Simulation summary

Within r²SCAN+U, monoclinic Ir₂Ni₂₉O₃₂ [Cm, no. 8] is found to have a largest atomic magnetic moment of 1.68 μ_B, a magnetic polarization J of 0.04 T and a magnetic energy difference ΔE = E_other − EFM (lowest-energy other order) of -96 meV per magnetic atom.